DFT results

* Cu$_{4}$MnSi$_{2}$S$_{7}$ (C2, #5): TASK m$_{e}$* 1.26 m_e
* Ge4Se3Te (Pm): rev-vdW-DF2 m$_{e}$* 0.23 m_e
* C$_{18}$H$_{10}$F$_{3}$NO$_{6}$S$_{4}$ (P$\bar{1}$, #2), under an applied pressure of 2 GPa: HSE06+D3(BJ) (remark: doubtful: the cell isn't fully relaxed) m$_{e}$* 6.47 m_e
* In$_{3}$NbO$_{7}$ (C222$_{1}$, #20): r2SCAN m$_{e}$* 0.29 m_e
* Lu$_{2}$Zr$_{2}$S$_{7}$ (Fd$\bar{3}$m, #227): PBEsol (remark: doubtful: the gap is so narrow that the bands may be inverted) m$_{e}$* 0.26 m_e
* CuBS2 (P21), -0.75% uniaxial strain along [001]: LDA (remark: doubtful) m$_{e}$* 0.91 m_e
* monoclinic ferrocene (C$_{10}$H$_{10}$Fe), under an applied pressure of 1 GPa: mBJ (remark: doubtful) m$_{e}$* 5.80 m_e
* Ge2Si5 (R3m): PBEsol m$_{e}$* 0.27 m_e
* hemusite (Cu$_{6}$SnMoS$_{8}$), under an applied pressure of 8 GPa: HSE06 m$_{e}$* 2.31 m_e
* Ca$_{2}$Y$_{3}$ScO$_{8}$ (Cm, #8): PBEsol m$_{e}$* 0.85 m_e
* lead zirconium oxide (Amm2, #38): r2SCAN m$_{e}$* 0.35 m_e
* CsRbPdC$_{2}$ (P3m1, #156): HSE06 m$_{e}$* 0.57 m_e
* Ge$_{2}$H$_{12}$B$_{2}$N$_{2}$ (P2$_{1}$/c, #14): r2SCAN m$_{e}$* 0.75 m_e
* Mg$_{2}$OS (I$\bar{4}$2d, #122): PBEsol m$_{e}$* 0.26 m_e
* NaAg$_{2}$AlF$_{6}$ (Fm$\bar{3}$m, #225), under an applied pressure of 1.5 GPa: PBEsol+D3(BJ) m$_{e}$* 0.45 m_e
* InAlSe$_{2}$ (I$\bar{4}$2d, #122): r2SCAN m$_{e}$* 0.36 m_e
* strontium dioxide (I4/mmm, #139), under an applied pressure of 3 GPa: LDA m$_{e}$* 0.55 m_e
* Al3B4N7 (R3m), -0.5% uniaxial strain along [11-20]: PBEsol (remark: doubtful) m$_{e}$* 0.42 m_e
* PbTaNbV$_{2}$O$_{11}$ (R3m, #160), biaxially strained by +2% in the (0001) plane: r2SCAN m$_{e}$* 0.97 m_e
* AgAlZr$_{2}$O$_{6}$ (Pmm2, #25): PBEsol m$_{e}$* 0.49 m_e
* AuAl$_{2}$S$_{3}$I (Cm, #8): TASK m$_{e}$* 0.30 m_e
* CdSn$_{3}$O$_{4}$ (P4mm, #99): rev-vdW-DF2 m$_{e}$* 0.95 m_e
* Zn$_{4}$P$_{6}$N$_{12}$S (I$\bar{4}$3m, #217), uniaxial strain ε = -3% along [111]: PBEsol m$_{e}$* 3.65 m_e
* tetrabromomethane phase II: LDA m$_{e}$* 2.74 m_e